Computed values

With HSE06, we obtain for magnesium metastannate (MgSnO3) (Pna21, no. 33) a formation energy of -2.09 eV per atom.
Calculations on Ag5Au4Sn (P-1, no. 2) with r2SCAN yield a formation energy of -0.05 eV per atom.
Calculations on PtGaGe (Pnma) with r2SCAN yield a formation energy of -0.28 eV per atom.
With HSE06, we obtain for trilead tetraoxide (Pb3O4) (Pbam, no. 55) a formation energy of -0.91 eV per atom. In the lab, Pb3O4 (red lead, P42/mbc) shows a formation enthalpy of -171.7 kcal/mol (298 K).
Calculations on barium superoxide (Ba(O2)2) (P-1, no. 2) with PBE0 yield a formation energy of -1.11 eV per atom.
Calculations on Mg2WO5 (Cmcm, no. 63) with HSE06 yield a formation energy of -2.48 eV per atom.
Calculations on CaCu3Zn2 (P6/mmm, no. 191) with r2SCAN yield a formation energy of -0.20 eV per atom.
Calculations on Sr4Ti5Si4O22 (C2/m, no. 12) with r2SCAN yield a formation energy of -3.31 eV per atom.
Calculations on Y2CSe (R-3m) with r2SCAN yield a formation energy of -1.41 eV per atom.
With HSE06, we obtain for Pr3O4Br (Cmcm, no. 63) a formation energy of -3.27 eV per atom.
With r2SCANh, we obtain for CGGG (Ca3Ga2Ge3O12) (Ia-3d, no. 230) a formation energy of -2.49 eV per atom.
Calculations on Mg2ZnAl3 (R-3m, no. 166) with r2SCAN yield a formation energy of -0.03 eV per atom.
Calculations on ReAlGe (I4mm, no. 107) with r2SCAN yield a formation energy of -0.25 eV per atom.
Calculations on Sr3Ga2P4 (C2/c, no. 15) with r2SCAN yield a formation energy of -1.05 eV per atom.
Calculations on Rh4ZnSi2 (P4/mmm, no. 123) with r2SCAN yield a formation energy of -0.76 eV per atom.
With HSE06+D3, we obtain for Nd3AlTe6 (Cmc21) a formation energy of -1.40 eV per atom.